At the r2SCAN meta-GGA level, tetragonal LaAu2Pb2 [P4/nmm, No. 129] shows a density ρ of 11.78 g/cc, an E_coh of 3.76 eV atom⁻¹ and a DOS at the Fermi level of 0.44 per eV per atom.
According to r2SCAN meta-GGA, orthorhombic CaY2HfSe6 [Fdd2, No. 43] has a density ρ of 5.19 g/cc, a formation energy ΔE_cp relative to the most competing phases of 49 meV per atom and an E_coh of 5.17 eV atom⁻¹.
According to r2SCAN meta-GGA, Mg2In3CrS8 [R-3m] has a maximum local magnetic moment of 2.82 Bohr magnetons, a spontaneous magnetization of 0.00 T and an energy advantage of parallel spin alignment over the best alternative arrangement of -5 meV per magnetic atom.
At the RPBE against the same mixture relaxed again level, HfCo2Bi [Fm-3m] (compare: mixture) shows a RPBE reaction energy for formation from the competing phases of 279 meV per atom.
At the r2SCAN meta-GGA level, triclinic Ba3BiSnO4 [P-1, No. 2] shows a formation enthalpy of -2.24 eV atom⁻¹.
At the r2SCAN+rVV10 level, SnWSe5 [P1] shows a density ρ of 6.63 g/cc and a formation energy ΔE_cp relative to the most competing phases of 28 meV per atom.
At the HSE06 hybrid DFT level, monoclinic Mg3MnScN4 [P2/c, No. 13] shows a maximum local magnetic moment of 3.09 Bohr magnetons, a spontaneous magnetization of 0.00 T and an energy advantage of parallel spin alignment over the best alternative arrangement of -200 meV per magnetic atom.
At the r2SCAN meta-GGA level, monoclinic Au2ScCrS4 [C2/c, No. 15] shows a mean atomic volume of 20.9 Å^3/atom.
According to r2SCAN meta-GGA, PbCl2-type strontium fluoride(0 1 1) surface has an E_vac − E_VBM of 7.98 eV. Measurements on SrF2 (Fm-3m) find an ionisation energy of 10.96 eV (printed as work function, Fermi energy plus half the gap).
According to r2SCAN meta-GGA, tetragonal BiAlO4 [I41md, No. 109] has a net magnetic moment μ of 0.00 μB/atom.
At the r2SCAN meta-GGA level, Cu2GeMoO6 [P-1] shows a formation enthalpy of -1.51 eV atom⁻¹.
At the HSE06 hybrid DFT level, K2TiO2S [Cmcm] shows a computed E_g^dir of 3.74 eV.
At the r2SCAN+rVV10 level, monoclinic SbAsSe4 [P21/c, No. 14] shows a mean atomic volume of 26.5 Å^3/atom.
According to r2SCAN meta-GGA, tetragonal Fe2In2Th4GeAsO10 [P4mm, No. 99] has a mean atomic volume of 16.5 Å^3/atom.
At the PBEsol+DMFT at 600 K with a fixed double counting, paramagnetic level, rhombohedral K4HfTi3Te8 [R-3m, No. 166] (double counting: fixed, bands: pbesol, kelvin: 600) shows a DMFT gap in the paramagnetic phase of 0.0 eV, a m*/m_band (DMFT) of 2.51, a Sommerfeld constant per formula unit calculated within DMFT of 122.3 mJ/(mol K²), a max. long-lived local moment m_z (DMFT, PM phase) of 1.19 Bohr magnetons and a max. local √⟨m_z²⟩ (DMFT) of 1.79 Bohr magnetons.
At the r2SCAN meta-GGA level, Li2Zn3P2H2 [I-42d] shows a formation enthalpy of -0.31 eV atom⁻¹.